{"formula": "elementary step MoH2* + * → MoH* + H* on tetragonal MoSi2(112) with Si termination", "xc": "RPBE//rev-vdW-DF2", "remark": "this method puts whole depositions too far uphill", "reaction energy E_rxn, non-interacting separate adsorbates [eV]": -0.14}
{"formula": "hydrogen abstraction from NH3* by acac*, yielding NH2* and Hacac*, on Mo(110)", "case": "Hacac: acetylacetone (enol), acac: acetylacetonate", "xc": "r²SCAN+rVV10//rev-vdW-DF2", "remark": "not checked against measurements", "reaction energy E_rxn, non-interacting separate adsorbates [eV]": 0.38}
{"formula": "SiOCH model surface of methylated a-SiO2 (2.8 Si-CH3/nm², 1.4 OH/nm²)", "case": "reaction [C4H11O3Si]* + Ru(tmm)(CO)3 → [C4H11O3Si]Ru(tmm)(CO)2* + CO (Ru(tmm)(CO)3 = tricarbonyl(trimethylenemethane)ruthenium) at a full inhibitor layer of butyltrihydroxysilane (bound by Si(nBu)(OH)3 → SiC4H11O3* + H*; 2.8 per nm²), less one molecule per cell,, 1.45 nm² cell", "xc": "HSE06-D3(BJ)//r²SCAN+rVV10", "remark": "not checked against measurements; one patch of a glass that a learned potential made; the slab may have a lower form", "ΔE, separated reactants → adsorbed products [eV]": 0.71, "overall reaction energy, separated reactants to separated products [eV]": 0.85}
{"formula": "bare W(110)", "case": "reaction Hf(NMe2)4 → Hf(NMe2)3* + NMe2* (Hf(NMe2)4 = tetrakis(dimethylamido)hafnium) at a full inhibitor layer of butanal (bound by butanal → C4H7O* + ½ H2; 4.0 per nm²), 1.48 nm² cell", "xc": "r²SCAN+rVV10", "remark": "not checked against measurements; the inhibitors move aside, over an unknown barrier", "ΔE, separated reactants → adsorbed products [eV]": 0.44}
{"formula": "bare Co(0001)", "case": "reaction Ru(EtCp)(NC4H4) → C11H12NRu* + H* (by C-H scission; Ru(EtCp)(NC4H4) = (ethylcyclopentadienyl)(pyrrolyl)ruthenium), 0.84 nm² cell", "xc": "r²SCAN+rVV10", "remark": "not checked against measurements", "ΔE, separated reactants → adsorbed products [eV]": -2.18}
{"formula": "SiHI* → SiI* + H* on Si-terminated TiSi(210) (b < c < a)", "xc": "RPBE//rev-vdW-DF2", "remark": "not checked against measurements", "reaction energy E_rxn, non-interacting separate adsorbates [eV]": 0.29}
{"formula": "adsorbate-free amorphous InGaZnO4", "case": "etch step *Zn + *OH + HBr(g) → *Zn-Br + H2O(g) (HBr turning OH into H2O, with its Br going to Zn; once the site has reacted with 1 HBr), 1.16 nm² cell", "xc": "ωB97M-V//r²SCAN+rVV10", "remark": "not checked against measurements; one patch of a glass that a learned potential made", "overall reaction energy, separated reactants to separated products [eV]": 0.44}
{"formula": "the reaction Ru(Me-amd)(CO)* → Ru(Me-amd)* + CO* on Ru(10-11)", "case": "Me-amd: N,N'-dimethylacetamidinate", "xc": "rev-vdW-DF2", "remark": "this method puts whole depositions too far uphill; close to its periodic image, so may depend on the cell's size", "reaction energy E_rxn, non-interacting separate adsorbates [eV]": 0.04}
{"formula": "bare TiN(100)", "case": "reaction RuCp2 → C10H9Ru* + H* (by C-H scission, with the H going to the surface's N; RuCp2 = bis(cyclopentadienyl)ruthenium) at a full inhibitor layer of ethanol (bound by EtOH → C2H5O* + ½ H2; 6.7 per nm²), less one molecule per cell,, 1.78 nm² cell", "xc": "optB88-vdW//r²SCAN+rVV10", "remark": "not checked against measurements", "ΔE, separated reactants → adsorbed products [eV]": 1.61}
{"formula": "hydrogenated amorphous SiCN with 39 atomic percent hydrogen (simulated as Si36N22C28H54)", "case": "reaction Si-N + HBr → Si-Br + H-N of one molecule with one Si-N bond, lowest found in a search over such bonds", "xc": "r²SCAN+rVV10", "remark": "this method missed its lab check on reaction energies; the glass is a bond-switching model", "product-state energy with the free molecule plus empty glass as the zero of energy (negative = more stable) [eV]": -1.67}
{"formula": "CH3C* → CH3* + C* on the Si/Ti-terminated C54-TiSi2(131) surface (a < b < c)", "xc": "RPBE//rev-vdW-DF2", "remark": "not checked against measurements; the surface itself rearranges", "reaction energy E_rxn, non-interacting separate adsorbates [eV]": 0.65}
{"formula": "the reaction PF* → F* + P* on Si-terminated NiSi2(111)", "xc": "optB88-vdW//rev-vdW-DF2", "remark": "not checked against measurements", "reaction energy E_rxn, non-interacting separate adsorbates [eV]": -1.86}
{"formula": "Cu(100) with 1.0×10¹⁴ Cl/cm² on its terrace", "case": "etch step *CuCl + *Cl → CuCl2(g) (the Cu is an adatom, and takes Cl from the terrace), 1.01 nm² cell", "xc": "RPBE//r²SCAN+rVV10", "remark": "not checked against measurements; the open-shell product is less sure", "reaction energy including product desorption [eV]": 2.06, "desorption energy of the gaseous reaction product [eV]": 2.21}
{"formula": "reaction Ru(Cp)* → Ru(cyclo[CCHCHCHCH])* + H* on Ru/Si-terminated CsCl-type RuSi(110)", "xc": "r²SCAN+rVV10//rev-vdW-DF2", "remark": "this method puts whole depositions too far uphill", "reaction energy E_rxn, non-interacting separate adsorbates [eV]": 0.72}
{"formula": "Al(CH3)Cl* → AlCl* + CH3* on Al-terminated θ-CuAl2(001)", "xc": "RPBE//rev-vdW-DF2", "remark": "this method puts whole depositions too far uphill", "reaction energy E_rxn, non-interacting separate adsorbates [eV]": 0.39}
{"formula": "the reaction CH2C* → CH2* + C* on Ir(211)", "xc": "rev-vdW-DF2", "remark": "not checked against measurements", "reaction energy E_rxn, non-interacting separate adsorbates [eV]": 0.00}
{"formula": "SiH loss from the ring (cyclo[CH(SiH)CHCHCHCH]* → (Cp)* + SiH*) on the Si-terminated (011) face of IrSi with axes b < a < c", "xc": "optB88-vdW//rev-vdW-DF2", "remark": "not checked against measurements", "reaction energy E_rxn, non-interacting separate adsorbates [eV]": 0.35}
{"formula": "Rh(C2H4)2(ads) → Rh(C2H4)(ads) + C2H4(ads) on Rh(211)", "xc": "RPBE//rev-vdW-DF2", "remark": "this method puts whole depositions too far uphill; a pose with a barely broken bond is lower", "reaction energy E_rxn, non-interacting separate adsorbates [eV]": -0.60}
{"formula": "hydroxylated monoclinic-phase ZrO2 (001), bridging OH site density 7.5 per nm²", "case": "reaction O-H* + Zr(NMe2)4 → O-Zr(NMe2)3* + HNMe2 (first ligand exchange), 1.07 nm² cell", "xc": "r²SCAN+rVV10", "remark": "not checked against measurements", "reaction energy ΔE, separated reactants → separated products, at the most favorable site found [eV]": -2.80}
{"formula": "Al(N(CH3)2)3* + TaF5* → Al(N(CH3)2)3F* + TaF4* on the Al-terminated Al3Ta(110) surface", "xc": "rev-vdW-DF2", "remark": "this method puts whole depositions too far uphill", "reaction energy E_rxn, non-interacting separate adsorbates [eV]": -0.02}
{"formula": "reaction AlH(Me-amd)* → Al(Me-amd)* + H* on Al/Sc-terminated Al3Sc(111)", "case": "Me-amd: N,N'-dimethylacetamidinate", "xc": "rev-vdW-DF2", "remark": "this method puts whole depositions too far uphill", "reaction energy E_rxn, non-interacting separate adsorbates [eV]": 0.09}
{"formula": "conversion of adsorbed Al(CH3)2 and adsorbed TiCl4 into adsorbed Al(CH3)2Cl and adsorbed TiCl3 on Al-terminated Al3Ti(110)", "xc": "RPBE//rev-vdW-DF2", "remark": "this method puts whole depositions too far uphill; an adsorbate has partly split", "reaction energy E_rxn, non-interacting separate adsorbates [eV]": 0.39}
{"formula": "the reaction NO* → N* + O* on Ni/Si-terminated NiSi(010) (axes b < a < c)", "xc": "rev-vdW-DF2", "remark": "not checked against measurements", "reaction energy E_rxn, non-interacting separate adsorbates [eV]": -3.03}
{"formula": "the reaction Ni(iPr-dad)2* + O* → Ni(CH3CH(CH3)NCHCHNC(CH3)CH3)(iPr-dad)* + OH* on Ni(111)", "case": "iPr-dad: 1,4-diisopropyl-1,4-diazabutadiene", "xc": "r²SCAN+rVV10//rev-vdW-DF2", "remark": "this method puts whole depositions too far uphill; its magnetic state may differ from rev-vdW-DF2's", "reaction energy E_rxn, non-interacting separate adsorbates [eV]": -1.24}
{"formula": "CH3C(ads) → CH2C(ads) + H(ads) on Al-terminated RuAl(100)", "xc": "r²SCAN+rVV10//rev-vdW-DF2", "remark": "not checked against measurements", "reaction energy E_rxn, non-interacting separate adsorbates [eV]": 0.22}
{"formula": "reaction Co(EtCp)* → Co* + (EtCp)* on Si-terminated CoSi2(111)", "xc": "rev-vdW-DF2", "remark": "this method puts whole depositions too far uphill", "reaction energy E_rxn, non-interacting separate adsorbates [eV]": 1.07}
{"formula": "amorphous-like RuO2 layer on Ru(0001) with 3.8 surface OH per nm² (modelling Ru's native oxide)", "case": "reaction aniline → NHPh* + H* (by N-H scission), 1.57 nm² cell", "xc": "optB88-vdW//r²SCAN+rVV10", "remark": "not checked against measurements; its electronic state is in doubt; one patch of a glass that a learned potential made", "energy change from isolated reactants to adsorbed products, surface annealed [eV]": -0.87}
{"formula": "the reaction Pt(cyclo[CH2CH2CHCHCH2CHCHCH])(CH3)2* → Pt(CH3)2* + cyclo[CH2CH2CHCHCH2CHCHCH]* on Si-terminated PtSi(011) (axes b < a < c)", "xc": "rev-vdW-DF2", "remark": "this method puts whole depositions too far uphill; a pose with a barely broken bond is lower; the surface itself rearranges", "reaction energy E_rxn, non-interacting separate adsorbates [eV]": -0.88}
{"formula": "otherwise clean Si(001)-2×1, strained by −1.5% in its plane", "case": "reaction BH2* → BH* + H* (decomposition of an adsorbed fragment; the group's H moves to a surface Si atom that is three or more bonds from its site, and its B atom bonds to a surface Si atom that is two bonds from its site) at the two atoms of one dimer (Si-BH2 and Si-H), 2.29 nm² cell", "xc": "rev-vdW-DF2//r²SCAN+rVV10", "remark": "not checked against measurements; the initial surface has a lower form; the surface rearranged as it relaxed", "reaction energy for forming the product at the most favourable site found [eV]": -0.98}
{"formula": "reaction Al(CH2CHCH2)(N(CH3)2)2* → Al(N(CH3)2)2* + CH2CHCH2* on Al/Ir-terminated IrAl(110)", "xc": "RPBE//rev-vdW-DF2", "remark": "this method puts whole depositions too far uphill", "reaction energy E_rxn, non-interacting separate adsorbates [eV]": -0.77}
{"formula": "Si0.5Ge0.5(100), with OH on each dimer's Si and H on its Ge, on alternate sides of the row", "case": "reaction O-H* + SiMe3(NMe2) → O-SiMe3* + HNMe2 (SiMe3(NMe2) = (dimethylamino)trimethylsilane), 1.22 nm² cell", "xc": "r²SCAN+rVV10", "remark": "not checked against measurements; one random arrangement of the alloy", "ΔE, separated reactants → adsorbed products [eV]": -1.34, "overall reaction energy, separated reactants to separated products [eV]": -1.01, "reaction energy for desorption of the gaseous product [eV]": 0.32}
{"formula": "amorphous hydrogenated silicon with 10 at.% hydrogen content (simulated as H12Si108)", "case": "reaction Si-Si + NH3 → Si-NH2 + H-Si of one molecule with one Si-Si bond, at one 2.36 Å bond picked as typical, with the attacked Si bonded to 4 Si, and the leaving Si to 4 Si at angles of 88°, 102° and 111° to the bond", "xc": "PBE0-D3(BJ) on r²SCAN+rVV10 geometries", "remark": "the same calculation in r2SCAN+rVV10 missed its lab check on reaction energies; a learned potential made the glass; other bonds change too; some cells of the glass have a lower form; the search may have missed a lower form", "product-state energy with the free molecule plus empty glass as the zero of energy (negative = more stable) [eV]": 2.16}